Relaxed structures from a DFT study of the etch step (*O)SiF3 + HCl(g) → *OH + SiClF3(g) (HCl breaking the last Si-O back bond; once the site has reacted with 2 HF) on α-quartz SiO2(10-10) with 7.6 vicinal silanols per nm²

They can include metastable forms, forms that only their symmetry keeps from distorting, and reference structures, such as a clean host or a free molecule. Many lattices were held, and may come from another functional. Learned potentials proposed many of the starting structures, and made any amorphous part.

A slab (1 Cl, 3 F, 22 H, 69 O and 30 Si atoms), relaxed in r2SCAN+rVV10 with the first 50 atoms held:
125
Lattice="11.1211 0 0 0.9374 11.7659 0 0 0 25" pbc="T T F"
O 2.27 1.44 6
O 9.13 3.794 6
O 4.869 6.147 6
O 11.729 8.5 6
O 7.468 10.853 6
H 9.507 0.821 6.15
H 1.326 1.627 6.058
H 5.245 3.174 6.15
H 8.186 3.98 6.058
H 0.985 5.527 6.15
H 3.925 6.333 6.058
H 7.845 7.88 6.15
H 10.785 8.686 6.058
H 3.584 10.234 6.15
H 6.524 11.04 6.058
O 10.154 1.363 6.607
O 5.893 3.716 6.607
O 1.633 6.069 6.607
O 8.493 8.422 6.607
O 4.232 10.776 6.607
Si 2.844 0.477 7.166
Si 9.704 2.83 7.166
Si 5.443 5.183 7.166
Si 1.182 7.536 7.166
Si 8.042 9.889 7.166
O 4.239 1.069 7.729
O 11.099 3.422 7.729
O 6.838 5.776 7.729
O 2.577 8.129 7.729
O 9.437 10.482 7.729
O 1.736 0.404 8.335
O 8.596 2.757 8.335
O 4.335 5.111 8.335
O 11.195 7.464 8.335
O 6.935 9.817 8.335
O 6.589 1.14 8.897
O 2.328 3.493 8.897
O 9.188 5.846 8.897
O 4.928 8.199 8.897
O 11.788 10.553 8.897
Si 5.005 1.33 9.123
Si 0.744 3.684 9.123
Si 7.604 6.037 9.123
Si 3.343 8.39 9.123
Si 10.203 10.743 9.123
Si 8.002 1.723 9.425
Si 3.741 4.076 9.425
Si 10.601 6.429 9.425
Si 6.34 8.782 9.425
Si 2.079 11.135 9.425
O 9.013 0.486 9.648
O 0.484 5.189 9.647
O 4.738 2.831 9.664
O 7.344 7.542 9.653
O 3.084 9.897 9.654
O 4.451 0.273 10.217
O 0.233 2.64 10.241
O 7.049 4.987 10.224
O 2.787 7.354 10.221
O 9.607 9.685 10.19
O 0.981 0.165 10.824
O 7.788 2.49 10.817
O 3.59 4.903 10.815
O 10.395 7.218 10.813
O 6.072 9.527 10.821
Si 0.726 1.652 11.417
Si 7.506 3.971 11.393
Si 3.184 6.359 11.421
Si 10.036 8.688 11.385
Si 5.885 11.022 11.368
O 7.314 11.53 11.914
O 2.114 2.201 12.077
O 8.873 4.508 12.058
O 11.339 9.314 12.092
O 4.426 7.007 12.26
O 1.883 6.186 12.353
O 8.786 8.526 12.398
O 10.677 1.595 12.52
O 6.319 3.867 12.482
O 4.759 10.899 12.548
H 3.224 9.702 12.884
O 9.693 11.61 13.028
H 4.698 11.637 13.166
Si 7.187 0.082 13.268
O 2.582 9.101 13.295
O 11.152 4.605 13.367
O 6.782 7.18 13.448
O 4.376 2.358 13.469
Si 2.765 2.602 13.512
Si 9.559 4.816 13.489
Si 1.051 9.561 13.46
Si 10.1 0.556 13.623
O 6.901 1.601 13.675
Si 5.909 2.862 13.688
Si 1.44 5.337 13.659
Si 5.208 6.946 13.67
Si 8.322 7.646 13.681
O 1.015 11.146 13.834
O 2.58 4.178 13.857
O 9.258 6.352 13.867
H 4.02 5.123 14.311
O 4.919 5.506 14.36
O 7.635 10.883 14.496
H 1.659 0.919 14.616
O 2.083 1.778 14.712
O 9.026 3.82 14.656
O 11.537 8.649 14.654
O 4.722 8.033 14.808
H 8.089 3.819 14.94
H 10.595 8.711 14.896
O 9.85 1.268 15.031
H 9.605 2.216 15.017
O 1.51 6.226 14.989
H 1.094 7.117 14.98
O 8.595 8.498 15.03
H 8.246 9.416 15.003
H 4.815 10.087 14.992
H 6.909 11.205 15.053
O 6.262 3.49 15.15
H 5.825 4.35 15.289
Cl 4.756 11.19 15.671
Si 4.179 7.883 16.324
F 2.836 8.667 16.481
F 3.976 6.404 16.788
F 5.243 8.521 17.286

A slab (1 Cl, 3 F, 22 H, 69 O and 30 Si atoms), relaxed in r2SCAN+rVV10 with the first 50 atoms held:
125
Lattice="11.1211 0 0 0.9374 11.7659 0 0 0 25" pbc="T T F"
O 2.27 1.44 6
O 9.13 3.794 6
O 4.869 6.147 6
O 11.729 8.5 6
O 7.468 10.853 6
H 9.507 0.821 6.15
H 1.326 1.627 6.058
H 5.245 3.174 6.15
H 8.186 3.98 6.058
H 0.985 5.527 6.15
H 3.925 6.333 6.058
H 7.845 7.88 6.15
H 10.785 8.686 6.058
H 3.584 10.234 6.15
H 6.524 11.04 6.058
O 10.154 1.363 6.607
O 5.893 3.716 6.607
O 1.633 6.069 6.607
O 8.493 8.422 6.607
O 4.232 10.776 6.607
Si 2.844 0.477 7.166
Si 9.704 2.83 7.166
Si 5.443 5.183 7.166
Si 1.182 7.536 7.166
Si 8.042 9.889 7.166
O 4.239 1.069 7.729
O 11.099 3.422 7.729
O 6.838 5.776 7.729
O 2.577 8.129 7.729
O 9.437 10.482 7.729
O 1.736 0.404 8.335
O 8.596 2.757 8.335
O 4.335 5.111 8.335
O 11.195 7.464 8.335
O 6.935 9.817 8.335
O 6.589 1.14 8.897
O 2.328 3.493 8.897
O 9.188 5.846 8.897
O 4.928 8.199 8.897
O 11.788 10.553 8.897
Si 5.005 1.33 9.123
Si 0.744 3.684 9.123
Si 7.604 6.037 9.123
Si 3.343 8.39 9.123
Si 10.203 10.743 9.123
Si 8.002 1.723 9.425
Si 3.741 4.076 9.425
Si 10.601 6.429 9.425
Si 6.34 8.782 9.425
Si 2.079 11.135 9.425
O 9.011 0.485 9.648
O 4.741 2.832 9.65
O 0.489 5.19 9.652
O 7.338 7.539 9.658
O 3.082 9.894 9.663
O 4.445 0.28 10.235
O 11.29 2.611 10.187
O 7.051 4.981 10.206
O 9.585 9.673 10.158
O 2.822 7.361 10.269
O 0.976 0.147 10.827
O 7.782 2.497 10.819
O 3.656 4.912 10.814
O 10.395 7.216 10.811
O 6.135 9.559 10.825
Si 0.757 1.666 11.356
Si 7.59 4.004 11.367
Si 10.035 8.697 11.356
Si 5.934 11.057 11.385
Si 3.281 6.356 11.453
O 2.197 2.296 11.772
O 9.008 4.54 11.92
O 11.339 9.335 12.033
O 7.317 11.644 11.951
O 4.564 7.046 12.219
O 8.805 8.571 12.389
H 2.999 9.681 12.437
O 2.106 6.099 12.516
O 10.87 1.621 12.598
O 6.5 4.014 12.55
O 4.832 10.826 12.592
O 8.799 0.073 12.912
O 4.515 2.407 13.047
O 2.579 9.146 13.124
H 4.391 11.578 13.053
Si 2.915 2.45 13.215
Si 7.248 0.205 13.281
O 11.22 4.612 13.273
Si 9.642 4.845 13.379
Si 1.029 9.512 13.424
O 6.859 7.266 13.494
Si 10.17 0.587 13.641
Si 5.922 2.952 13.63
Si 5.276 7.266 13.644
Si 1.562 5.141 13.714
Si 8.418 7.69 13.689
H 4.969 9.615 13.658
O 6.905 1.691 13.798
O 9.31 6.362 13.795
O 2.505 3.835 13.919
O 0.885 11.042 13.899
O 2.457 1.082 13.978
O 4.933 8.834 14.315
O 9.048 3.845 14.524
O 7.856 10.903 14.464
O 11.652 8.452 14.55
O 4.816 6.182 14.748
H 2.758 0.861 14.873
H 8.188 4.031 14.926
H 10.763 8.556 14.935
H 9.614 2.228 15.011
O 8.756 8.515 15.035
H 8.476 9.459 14.986
H 7.052 11.063 15.006
O 9.912 1.301 15.05
O 5.879 3.67 15.074
H 5.468 4.555 15.103
O 1.597 5.919 15.116
H 1.308 6.85 15.104
H 3.982 6.362 15.222
F 3.251 7.907 15.801
Cl 5.252 11.233 15.845
Si 4.127 9.277 15.861
F 2.824 10.184 15.935
F 5.011 8.821 17.09

A slab (1 Cl, 3 F, 22 H, 69 O and 30 Si atoms), relaxed in r2SCAN+rVV10 with the first 50 atoms held:
125
Lattice="11.1211 0 0 0.9374 11.7659 0 0 0 25" pbc="T T F"
O 2.27 1.44 6
O 9.13 3.794 6
O 4.869 6.147 6
O 11.729 8.5 6
O 7.468 10.853 6
H 9.507 0.821 6.15
H 1.326 1.627 6.058
H 5.245 3.174 6.15
H 8.186 3.98 6.058
H 0.985 5.527 6.15
H 3.925 6.333 6.058
H 7.845 7.88 6.15
H 10.785 8.686 6.058
H 3.584 10.234 6.15
H 6.524 11.04 6.058
O 10.154 1.363 6.607
O 5.893 3.716 6.607
O 1.633 6.069 6.607
O 8.493 8.422 6.607
O 4.232 10.776 6.607
Si 2.844 0.477 7.166
Si 9.704 2.83 7.166
Si 5.443 5.183 7.166
Si 1.182 7.536 7.166
Si 8.042 9.889 7.166
O 4.239 1.069 7.729
O 11.099 3.422 7.729
O 6.838 5.776 7.729
O 2.577 8.129 7.729
O 9.437 10.482 7.729
O 1.736 0.404 8.335
O 8.596 2.757 8.335
O 4.335 5.111 8.335
O 11.195 7.464 8.335
O 6.935 9.817 8.335
O 6.589 1.14 8.897
O 2.328 3.493 8.897
O 9.188 5.846 8.897
O 4.928 8.199 8.897
O 11.788 10.553 8.897
Si 5.005 1.33 9.123
Si 0.744 3.684 9.123
Si 7.604 6.037 9.123
Si 3.343 8.39 9.123
Si 10.203 10.743 9.123
Si 8.002 1.723 9.425
Si 3.741 4.076 9.425
Si 10.601 6.429 9.425
Si 6.34 8.782 9.425
Si 2.079 11.135 9.425
O 9.01 0.484 9.648
O 4.741 2.832 9.652
O 0.489 5.19 9.651
O 7.338 7.54 9.659
O 3.082 9.894 9.662
O 4.443 0.279 10.233
O 11.296 2.612 10.19
O 7.042 4.98 10.2
O 9.588 9.672 10.158
O 2.825 7.362 10.272
O 0.98 0.148 10.827
O 7.784 2.499 10.818
O 3.649 4.909 10.814
O 10.399 7.216 10.812
O 6.135 9.558 10.826
Si 0.759 1.666 11.361
Si 7.579 4.005 11.363
Si 10.055 8.701 11.355
Si 5.938 11.058 11.381
Si 3.285 6.355 11.455
O 2.197 2.291 11.79
O 8.99 4.556 11.915
O 7.325 11.646 11.934
O 11.373 9.34 12.007
O 4.581 7.033 12.209
O 8.844 8.585 12.408
H 3.029 9.695 12.446
O 6.483 4.007 12.54
O 2.121 6.109 12.534
O 10.859 1.616 12.593
O 4.845 10.828 12.595
O 8.801 0.051 12.919
O 4.51 2.399 13.083
O 2.601 9.153 13.123
H 4.408 11.578 13.061
Si 2.908 2.449 13.237
O 11.225 4.597 13.223
Si 7.247 0.196 13.273
Si 9.65 4.843 13.365
Si 1.048 9.515 13.408
O 6.888 7.259 13.458
Si 10.171 0.58 13.639
Si 5.929 2.946 13.635
Si 5.307 7.248 13.626
Si 1.549 5.139 13.71
Si 8.441 7.686 13.69
H 4.991 9.595 13.665
O 6.914 1.685 13.787
O 9.336 6.36 13.8
O 2.499 3.839 13.932
O 0.896 11.041 13.893
O 2.443 1.085 14.001
O 4.952 8.809 14.31
O 7.83 10.892 14.448
O 9.063 3.838 14.51
O 11.656 8.453 14.526
O 4.862 6.164 14.736
H 2.736 0.862 14.897
H 8.206 4.025 14.919
H 10.78 8.577 14.931
O 9.913 1.292 15.05
H 9.624 2.223 15.008
O 8.744 8.505 15.049
H 8.459 9.446 14.997
H 7.025 11.055 14.986
O 5.921 3.67 15.076
H 5.515 4.557 15.105
O 1.519 5.905 15.116
H 1.262 6.845 15.092
H 4.052 6.376 15.239
F 3.261 7.851 15.76
Si 4.125 9.231 15.851
F 2.811 10.119 15.943
Cl 5.229 11.192 15.86
F 5 8.761 17.081

A slab (1 Cl, 3 F, 22 H, 69 O and 30 Si atoms), relaxed in r2SCAN+rVV10 with the first 50 atoms held:
125
Lattice="11.1211 0 0 0.9374 11.7659 0 0 0 25" pbc="T T F"
O 2.27 1.44 6
O 9.13 3.794 6
O 4.869 6.147 6
O 11.729 8.5 6
O 7.468 10.853 6
H 9.507 0.821 6.15
H 1.326 1.627 6.058
H 5.245 3.174 6.15
H 8.186 3.98 6.058
H 0.985 5.527 6.15
H 3.925 6.333 6.058
H 7.845 7.88 6.15
H 10.785 8.686 6.058
H 3.584 10.234 6.15
H 6.524 11.04 6.058
O 10.154 1.363 6.607
O 5.893 3.716 6.607
O 1.633 6.069 6.607
O 8.493 8.422 6.607
O 4.232 10.776 6.607
Si 2.844 0.477 7.166
Si 9.704 2.83 7.166
Si 5.443 5.183 7.166
Si 1.182 7.536 7.166
Si 8.042 9.889 7.166
O 4.239 1.069 7.729
O 11.099 3.422 7.729
O 6.838 5.776 7.729
O 2.577 8.129 7.729
O 9.437 10.482 7.729
O 1.736 0.404 8.335
O 8.596 2.757 8.335
O 4.335 5.111 8.335
O 11.195 7.464 8.335
O 6.935 9.817 8.335
O 6.589 1.14 8.897
O 2.328 3.493 8.897
O 9.188 5.846 8.897
O 4.928 8.199 8.897
O 11.788 10.553 8.897
Si 5.005 1.33 9.123
Si 0.744 3.684 9.123
Si 7.604 6.037 9.123
Si 3.343 8.39 9.123
Si 10.203 10.743 9.123
Si 8.002 1.723 9.425
Si 3.741 4.076 9.425
Si 10.601 6.429 9.425
Si 6.34 8.782 9.425
Si 2.079 11.135 9.425
O 4.743 2.833 9.646
O 9.01 0.483 9.652
O 0.485 5.188 9.655
O 7.341 7.542 9.654
O 3.08 9.894 9.66
O 4.446 0.288 10.228
O 11.276 2.616 10.186
O 7.072 4.98 10.215
O 2.817 7.348 10.25
O 9.596 9.687 10.184
O 0.96 0.149 10.825
O 7.809 2.497 10.823
O 3.624 4.881 10.815
O 10.404 7.225 10.81
O 6.107 9.57 10.82
Si 0.663 1.648 11.367
Si 7.592 3.999 11.382
Si 3.291 6.345 11.431
Si 9.97 8.675 11.382
Si 5.859 11.053 11.399
O 2.047 2.28 11.928
O 8.995 4.541 11.98
O 7.214 11.617 12.067
O 4.609 6.966 12.15
O 11.211 9.309 12.183
O 8.674 8.486 12.327
O 10.655 1.544 12.507
O 6.46 3.966 12.519
O 2.084 6.106 12.472
O 4.665 10.878 12.512
H 3.048 9.724 12.652
O 4.452 2.373 13.02
H 4.359 11.62 13.069
O 2.533 9.114 13.201
O 9.593 11.71 13.195
Si 2.872 2.476 13.304
Si 7.083 0.18 13.43
O 11.249 4.581 13.353
Si 9.671 4.865 13.416
O 6.922 6.864 13.479
Si 1.001 9.524 13.497
H 4.903 9.452 13.542
Si 5.844 2.961 13.621
Si 5.342 7.222 13.58
Si 8.363 7.588 13.647
Si 10.08 0.566 13.672
Si 1.586 5.191 13.712
O 9.467 6.417 13.787
O 6.831 1.708 13.866
O 0.922 11.099 13.903
O 2.541 3.902 13.967
O 5.263 8.748 14.109
O 2.603 1.175 14.259
H 1.726 0.96 14.599
O 9.049 3.902 14.584
O 7.566 10.939 14.635
O 4.715 6.207 14.702
O 11.639 8.557 14.718
H 8.155 4.07 14.915
H 9.673 2.286 15.022
O 5.748 3.725 15.033
H 5.337 4.618 15.025
H 3.803 6.357 15.006
H 1.295 6.959 15.049
O 8.615 8.487 14.968
H 10.697 8.564 14.967
H 8.215 9.382 14.965
H 6.668 10.98 14.988
O 10.022 1.374 15.059
O 1.691 6.063 15.068
F 3.414 8.242 16.373
Cl 4.641 10.932 16.424
F 5.951 8.306 16.845
Si 4.582 9.025 17.065
F 4.287 9.037 18.603

A slab (1 Cl, 3 F, 22 H, 69 O and 30 Si atoms), relaxed in r2SCAN+rVV10 with the first 50 atoms held:
125
Lattice="11.1211 0 0 0.9374 11.7659 0 0 0 25" pbc="T T F"
O 2.27 1.44 6
O 9.13 3.794 6
O 4.869 6.147 6
O 11.729 8.5 6
O 7.468 10.853 6
H 9.507 0.821 6.15
H 1.326 1.627 6.058
H 5.245 3.174 6.15
H 8.186 3.98 6.058
H 0.985 5.527 6.15
H 3.925 6.333 6.058
H 7.845 7.88 6.15
H 10.785 8.686 6.058
H 3.584 10.234 6.15
H 6.524 11.04 6.058
O 10.154 1.363 6.607
O 5.893 3.716 6.607
O 1.633 6.069 6.607
O 8.493 8.422 6.607
O 4.232 10.776 6.607
Si 2.844 0.477 7.166
Si 9.704 2.83 7.166
Si 5.443 5.183 7.166
Si 1.182 7.536 7.166
Si 8.042 9.889 7.166
O 4.239 1.069 7.729
O 11.099 3.422 7.729
O 6.838 5.776 7.729
O 2.577 8.129 7.729
O 9.437 10.482 7.729
O 1.736 0.404 8.335
O 8.596 2.757 8.335
O 4.335 5.111 8.335
O 11.195 7.464 8.335
O 6.935 9.817 8.335
O 6.589 1.14 8.897
O 2.328 3.493 8.897
O 9.188 5.846 8.897
O 4.928 8.199 8.897
O 11.788 10.553 8.897
Si 5.005 1.33 9.123
Si 0.744 3.684 9.123
Si 7.604 6.037 9.123
Si 3.343 8.39 9.123
Si 10.203 10.743 9.123
Si 8.002 1.723 9.425
Si 3.741 4.076 9.425
Si 10.601 6.429 9.425
Si 6.34 8.782 9.425
Si 2.079 11.135 9.425
O 7.345 7.543 9.65
O 9.014 0.486 9.65
O 4.739 2.832 9.657
O 0.48 5.186 9.651
O 3.085 9.899 9.65
O 4.472 0.284 10.227
O 7.047 4.986 10.213
O 2.78 7.348 10.216
O 9.598 9.689 10.187
O 0.24 2.641 10.252
O 0.979 0.145 10.83
O 7.8 2.503 10.816
O 3.559 4.882 10.814
O 10.38 7.214 10.811
O 6.11 9.549 10.827
Si 0.629 1.613 11.428
Si 7.465 3.975 11.397
Si 3.172 6.341 11.412
Si 9.978 8.673 11.382
Si 5.803 11.021 11.411
O 8.792 4.537 12.13
O 11.251 9.289 12.146
O 1.982 2.064 12.212
O 4.449 6.953 12.208
O 7.141 11.527 12.162
H 3.868 11.662 12.221
O 10.487 1.495 12.413
O 6.206 3.856 12.396
O 1.873 6.173 12.35
O 8.698 8.504 12.351
O 4.496 10.946 12.39
H 3.164 9.659 12.923
O 2.505 9.059 13.317
O 9.522 11.653 13.313
O 4.324 2.317 13.428
O 11.115 4.627 13.401
O 6.812 6.954 13.381
Si 7.004 0.165 13.504
Si 9.527 4.876 13.529
Si 0.978 9.537 13.498
Si 2.734 2.544 13.571
Si 5.231 7.178 13.597
Si 10.028 0.552 13.655
Si 5.796 2.952 13.68
Si 1.444 5.309 13.65
Si 8.266 7.634 13.651
O 6.838 1.731 13.831
O 2.503 4.107 13.838
O 0.913 11.119 13.839
O 9.316 6.432 13.889
O 5.069 8.686 14.188
O 8.98 3.907 14.723
O 4.696 6.132 14.735
O 11.517 8.624 14.721
O 2.258 1.641 14.837
O 7.386 11.034 14.751
O 10.112 1.418 15.014
H 9.69 2.303 15.013
O 6.01 3.827 15.021
H 8.043 3.965 14.989
O 1.609 6.188 14.991
H 3.767 6.194 15.024
H 1.191 7.074 15.028
O 8.397 8.541 14.979
H 10.58 8.681 14.968
H 7.97 9.424 15.008
H 1.323 1.535 15.065
H 5.524 4.679 15.068
F 3.819 10.701 15.288
H 6.875 11.497 15.44
Si 4.462 9.296 15.536
H 3.589 1.193 15.995
F 3.379 8.358 16.178
F 5.609 9.481 16.593
Cl 4.661 1.104 16.741

A slab (1 Cl, 3 F, 22 H, 69 O and 30 Si atoms), relaxed in r2SCAN+rVV10 with the first 50 atoms held:
125
Lattice="11.1211 0 0 0.9374 11.7659 0 0 0 25" pbc="T T F"
O 2.27 1.44 6
O 9.13 3.794 6
O 4.869 6.147 6
O 11.729 8.5 6
O 7.468 10.853 6
H 9.507 0.821 6.15
H 1.326 1.627 6.058
H 5.245 3.174 6.15
H 8.186 3.98 6.058
H 0.985 5.527 6.15
H 3.925 6.333 6.058
H 7.845 7.88 6.15
H 10.785 8.686 6.058
H 3.584 10.234 6.15
H 6.524 11.04 6.058
O 10.154 1.363 6.607
O 5.893 3.716 6.607
O 1.633 6.069 6.607
O 8.493 8.422 6.607
O 4.232 10.776 6.607
Si 2.844 0.477 7.166
Si 9.704 2.83 7.166
Si 5.443 5.183 7.166
Si 1.182 7.536 7.166
Si 8.042 9.889 7.166
O 4.239 1.069 7.729
O 11.099 3.422 7.729
O 6.838 5.776 7.729
O 2.577 8.129 7.729
O 9.437 10.482 7.729
O 1.736 0.404 8.335
O 8.596 2.757 8.335
O 4.335 5.111 8.335
O 11.195 7.464 8.335
O 6.935 9.817 8.335
O 6.589 1.14 8.897
O 2.328 3.493 8.897
O 9.188 5.846 8.897
O 4.928 8.199 8.897
O 11.788 10.553 8.897
Si 5.005 1.33 9.123
Si 0.744 3.684 9.123
Si 7.604 6.037 9.123
Si 3.343 8.39 9.123
Si 10.203 10.743 9.123
Si 8.002 1.723 9.425
Si 3.741 4.076 9.425
Si 10.601 6.429 9.425
Si 6.34 8.782 9.425
Si 2.079 11.135 9.425
O 9.013 0.486 9.648
O 4.74 2.832 9.657
O 0.483 5.187 9.652
O 7.344 7.543 9.651
O 3.085 9.899 9.653
O 4.459 0.273 10.208
O 0.211 2.624 10.226
O 7.064 4.986 10.221
O 2.787 7.355 10.228
O 9.618 9.689 10.196
O 0.995 0.145 10.84
O 7.799 2.498 10.82
O 3.585 4.891 10.812
O 10.381 7.212 10.811
O 6.094 9.543 10.825
Si 0.668 1.641 11.421
Si 7.516 3.983 11.399
Si 3.191 6.343 11.417
Si 10.003 8.674 11.389
Si 5.746 11.009 11.403
H 3.681 11.479 11.922
O 2.062 2.154 12.062
O 8.877 4.525 12.084
O 4.464 6.969 12.217
O 11.294 9.253 12.154
O 7.045 11.499 12.21
O 4.391 10.95 12.321
O 6.296 3.903 12.448
O 1.905 6.16 12.367
O 8.719 8.524 12.359
O 10.601 1.535 12.494
H 3.145 9.662 12.934
O 9.534 11.662 13.049
O 4.375 2.294 13.294
Si 7.051 0.157 13.44
O 11.163 4.621 13.434
O 6.838 6.959 13.386
O 2.516 9.099 13.421
Si 2.782 2.515 13.481
Si 9.575 4.87 13.505
Si 0.962 9.522 13.541
Si 9.985 0.547 13.632
Si 5.258 7.188 13.6
Si 8.299 7.629 13.644
Si 5.817 2.928 13.652
Si 1.507 5.272 13.666
O 6.866 1.713 13.811
O 2.568 4.072 13.829
O 9.351 6.428 13.849
O 11.957 11.095 13.892
O 5.122 8.717 14.174
O 2.148 1.659 14.683
O 8.973 3.925 14.691
O 11.515 8.572 14.74
O 7.555 11.022 14.74
H 2.348 0.725 14.797
O 4.716 6.169 14.755
H 8.04 4.013 14.949
O 9.732 1.308 15.017
H 9.489 2.253 14.992
O 5.927 3.748 15.045
O 1.709 6.162 15.002
H 3.769 6.203 14.996
H 1.264 7.034 15.043
O 8.443 8.515 14.987
H 10.577 8.612 14.991
H 8.078 9.428 14.982
H 5.468 4.613 15.075
F 3.996 10.824 15.262
Si 4.538 9.367 15.505
H 7.339 11.531 15.54
F 3.412 8.514 16.182
F 5.673 9.546 16.588
Cl 5.388 1.08 17.086
H 5.865 11.758 17.585

A slab (1 Cl, 3 F, 22 H, 69 O and 30 Si atoms), relaxed in r2SCAN+rVV10 with the first 50 atoms held:
125
Lattice="11.1211 0 0 0.9374 11.7659 0 0 0 25" pbc="T T F"
O 2.27 1.44 6
O 9.13 3.794 6
O 4.869 6.147 6
O 11.729 8.5 6
O 7.468 10.853 6
H 9.507 0.821 6.15
H 1.326 1.627 6.058
H 5.245 3.174 6.15
H 8.186 3.98 6.058
H 0.985 5.527 6.15
H 3.925 6.333 6.058
H 7.845 7.88 6.15
H 10.785 8.686 6.058
H 3.584 10.234 6.15
H 6.524 11.04 6.058
O 10.154 1.363 6.607
O 5.893 3.716 6.607
O 1.633 6.069 6.607
O 8.493 8.422 6.607
O 4.232 10.776 6.607
Si 2.844 0.477 7.166
Si 9.704 2.83 7.166
Si 5.443 5.183 7.166
Si 1.182 7.536 7.166
Si 8.042 9.889 7.166
O 4.239 1.069 7.729
O 11.099 3.422 7.729
O 6.838 5.776 7.729
O 2.577 8.129 7.729
O 9.437 10.482 7.729
O 1.736 0.404 8.335
O 8.596 2.757 8.335
O 4.335 5.111 8.335
O 11.195 7.464 8.335
O 6.935 9.817 8.335
O 6.589 1.14 8.897
O 2.328 3.493 8.897
O 9.188 5.846 8.897
O 4.928 8.199 8.897
O 11.788 10.553 8.897
Si 5.005 1.33 9.123
Si 0.744 3.684 9.123
Si 7.604 6.037 9.123
Si 3.343 8.39 9.123
Si 10.203 10.743 9.123
Si 8.002 1.723 9.425
Si 3.741 4.076 9.425
Si 10.601 6.429 9.425
Si 6.34 8.782 9.425
Si 2.079 11.135 9.425
O 9.016 0.488 9.649
O 7.347 7.544 9.648
O 4.737 2.83 9.66
O 0.48 5.185 9.653
O 3.084 9.9 9.655
O 4.464 0.275 10.213
O 0.236 2.628 10.242
O 7.052 4.983 10.212
O 2.782 7.347 10.22
O 9.612 9.692 10.192
O 1.007 0.147 10.842
O 7.791 2.503 10.818
O 3.585 4.885 10.814
O 10.389 7.219 10.81
O 6.08 9.539 10.821
Si 0.645 1.628 11.434
Si 7.538 3.997 11.39
Si 3.222 6.351 11.416
Si 9.994 8.678 11.389
Si 5.735 11 11.405
H 3.653 11.442 11.879
O 8.918 4.55 12.023
O 2.012 2.102 12.173
O 4.515 6.997 12.155
O 11.277 9.275 12.155
O 7.037 11.459 12.221
O 8.706 8.524 12.348
O 4.376 10.964 12.319
O 1.966 6.159 12.405
O 10.531 1.508 12.45
O 6.366 3.95 12.495
H 3.149 9.639 12.954
O 9.523 11.583 13.119
O 4.398 2.383 13.311
O 11.173 4.627 13.374
O 6.833 6.975 13.404
O 2.497 9.071 13.403
Si 7.033 0.119 13.457
Si 2.805 2.54 13.516
Si 9.589 4.887 13.46
Si 0.958 9.533 13.535
Si 9.969 0.53 13.626
Si 5.244 7.202 13.588
Si 8.293 7.635 13.643
O 6.88 1.69 13.736
Si 5.874 2.949 13.658
Si 1.499 5.287 13.688
O 9.358 6.437 13.826
O 2.522 4.06 13.921
O 0.886 11.124 13.865
O 5.11 8.75 14.13
H 2.032 0.703 14.64
O 8.98 3.924 14.627
O 4.641 6.215 14.706
O 11.481 8.624 14.748
O 2.353 1.603 14.783
O 7.531 11.034 14.784
H 8.063 4.057 14.925
O 9.781 1.333 14.997
H 9.5 2.269 14.95
O 6.061 3.779 15.038
O 1.602 6.175 15.028
H 3.723 6.314 15.004
H 1.168 7.052 15.046
O 8.479 8.522 14.982
H 10.535 8.661 14.973
H 8.065 9.41 15.03
F 3.896 10.767 15.262
Si 4.527 9.342 15.493
H 7.037 11.501 15.475
H 5.697 3.384 15.84
H 3.593 1.407 15.887
F 3.439 8.444 16.176
F 5.687 9.55 16.533
Cl 4.663 1.314 16.683
